ωB97M-V//ωB97X-D3(BJ) gives gaseous MoH(CO)4 (name: tetracarbonylhydridomolybdenum) (remark: spin-contaminated) a change in the cation's energy on relaxing from the neutral's geometry of -0.72 eV.
r2SCAN meta-GGA predicts that Fe substituting for Ga at an IDB*-type inversion domain boundary on (10$\bar{1}$0) in GaN (space group P6$_3$mc, hexagonal) (net charge 0 e) has a Bader charge of Fe (on the site nearest the fault plane) of 1.53 e, a distance from Fe to its nearest atom (on the site nearest the fault plane) of 1.952 Å, a Bader charge of Fe (far from the fault) of 1.54 e, a distance from Fe to its nearest atom (far from the fault) of 1.966 Å and a relaxation volume (far from the fault) of 0.9 Å³.
ωB97M-V//ωB97X-D3(BJ) predicts that C$_2$F$_6$ → CF$_3$ + CF$_3$ (gas phase) (parent molecule: hexafluoroethane) (remark: not checked against measurements) has a bond dissociation energy at 0 K of 4.22 eV.
r2SCAN + Boltzmann transport predicts that Ti$_5$Si$_3$ (space group P6$_3$/mcm, hexagonal) (remark: this method missed its lab check) has a phonon-limited resistivity at 373 K (along a) of 81.2 μΩ cm, a phonon-limited resistivity at 373 K (along c) of 40.2 μΩ cm and a phonon-limited resistivity at 373 K (averaged over directions) of 60.6 μΩ cm.
ωB97M-V//ωB97X-D3(BJ) predicts that the gas-phase dissociation SiMe2(NiPr2)⁺ → SiMe(NiPr2)⁺ + CH3 (remark: not checked against measurements) has a dissociation energy at 0 K of 4.13 eV.
RPBE on r2SCAN+rVV10 geometries gives a zero-bias (short-circuit) wurtzite AlN(0001) capacitor with two VO$_2$-terminated SrVO$_3$(001) contacts (cubic-phase perovskite SrVO$_3$ strained onto a film of 8 cation planes, atomically abrupt contacts, single-domain state) (remark: not checked against measurements; an electrode reconstructed; sensitive to spin) an out-of-plane electric field in the film (negative if it opposes the polarization) of -9.0 MV/cm.
rev-vdW-DF2 predicts that the elementary step Si$_2$* → 2 Si* on IrAl(110) with mixed Al/Ir termination (remark: not checked against measurements) has a reaction energy (each species adsorbed separately) of -0.77 eV.
PBE0-D3(BJ)//ωB97X-D3(BJ) predicts that the gas-phase reaction HfCpCl3 + HOSiH2OSiH2OH → Hf(OSiH2OSiH2OH)CpCl2 + HCl (second reactant: a molecular model of a pair of neighbouring silanols; surface modeled: silica) (remark: not checked against measurements) has a reaction enthalpy at 298 K of -14.9 kJ/mol.
GGA-PBEsol predicts that rutile TiO2 with 2 Al for Ti and 1 O vacancy in 8 formula units (lowest arrangement found, (110) film clamped to the lattice of IrO2, space group Cm, the ideal rutile cell's axes a ≤ b, single domain at 0 K and fixed strain) (remark: the same calculation in r2SCAN+rVV10 missed its lab check; the cell is polar, so this may be a frozen ferroelectric's response; undoped rutile TiO2 comes out much too soft) has a lowest principal static permittivity of 26.7, a middle principal static permittivity of 40.5 and a highest principal static permittivity of 41.6.
HSE06 hybrid DFT gives Gd-doped polar orthorhombic ZrO$_2$ (Pca2₁) with Gd on 18.8% of cation sites and charge-compensating vacancies on 4.69% of O sites (fully relaxed (zero stress), one Zr$_{26}$Gd$_6$O$_{61}$ SQS realization, single ferroelectric domain, Voigt axes 1 ∥ long lattice vector and 3 ∥ P counted from fluorite) (remark: not checked against measurements; the polar phase is strongly distorted; a more distorted form of the stress-free polar phase is lower; linear only in small strains; functionals disagree widely) a piezoelectric constant e33 of -0.17 C/m².
r2SCAN on r2SCAN+rVV10 geometries predicts that intact adsorbed acetylacetone (enol) on bare monoclinic ZrO2(-111) (coverage 0.75 per nm²) (remark: at best metastable, as a reacted form is lower) has a shift of the vacuum level by the adsorbate (relative to the adsorbate-free surface) of -0.21 eV.
r2SCAN + T-matrix and Boltzmann transport predicts that an Al interstitial defect in ZB GaAs (q = +1, defect density 1×10²⁰ cm⁻³, without phonon-carrier scattering) (remark: this method missed its lab check on dopants that give free carriers; the defect's scattering is probably a little low) has a mean phonon-defect scattering rate from the force-constant change alone (0.5 THz) of 0.043 ns⁻¹, a mean phonon-defect scattering rate from the force-constant change alone (1 THz) of 1.0 ns⁻¹, a mean phonon-defect scattering rate from the force-constant change alone (1.5 THz) of 29 ns⁻¹, a mean phonon-defect scattering rate from the force-constant change alone (2 THz) of 81 ns⁻¹, a mean phonon-defect scattering rate from the force-constant change alone (3 THz) of 78 ns⁻¹ and a mean phonon-defect scattering rate from the force-constant change alone (4 THz) of 94 ns⁻¹.
RPBE predicts that titanium cluster (n = 2) on a bare TiN(100) substrate (lowest-energy structure found, unreacted with the surface) (remark: the same calculation in r2SCAN+rVV10 missed its lab check) has a binding energy per atom against isolated adatoms (positive if bound) of 0.72 eV, an energy to detach one atom as an isolated adatom of 1.44 eV, an energy per atom relative to the bulk metal of 1.63 eV and a binding energy per atom against free atoms (positive if bound) of 3.18 eV.
transition-state theory on HSE06-D3(BJ)//r2SCAN+rVV10 predicts that the reaction SiH2Cl2(g) → SiHCl2* + H* (dissociative adsorption; SiHCl2 goes to the P atom and H to the Ge atom) at the two atoms of one dimer (bare Ge and bare P) on bare Ge(001)-2×1 surface (lateral cell area of 2.56 nm²) (remark: r2SCAN+rVV10 missed its lab check on barriers; its electronic state is in doubt) has a log10 of the rate of crossing the barrier in s⁻¹ (from the gas at 1 Torr, per free site, 300 °C) of 2.6, a log10 of the rate of crossing the barrier in s⁻¹ (from the gas at 1 Torr, per free site, 400 °C) of 2.3 and a log10 of the rate of crossing the barrier in s⁻¹ (from the gas at 1 Torr, per free site, 500 °C) of 2.2.
ωB97M-V//ωB97X-D3(BJ) gives the gas-phase ion-pair formation e⁻ + TaF5(py) → TaF5⁻ + pyridine⁺ + e⁻ (py: pyridine) (remark: not checked against measurements) a thermochemical threshold energy at 0 K of 9.40 eV.
PBEsol ΔSCF on r2SCAN geometries predicts that Ge on a lattice site in diamond cubic Si (space group Fd$\bar{3}$m, cubic) (charge 0, atom: Si with 3 Si at 2.35 Å and 1 Ge at 2.40 Å, 2.4 Å from the defect) (remark: such values missed their lab check; one k-point can split like atoms by about 0.3 eV; the frozen core may make Si's shifts 10 to 20% too large) has a core-level Si 2p binding-energy shift (relative to the perfect crystal) of 0.02 eV.